When an O atom (bonded to 2 In and 1 Zn at 1.86 to 2.15 Å) in amorphous InGaZnO4 of low density (5.53 g/cm³) (defect-free, quenched sample 5) is calculated with r2SCAN meta-GGA (remark: such values missed their lab check; a learned potential made the glass), the ¹⁷O NMR quadrupolar coupling parameter C_Q is 4.85 MHz and the EFG tensor asymmetry is 0.06.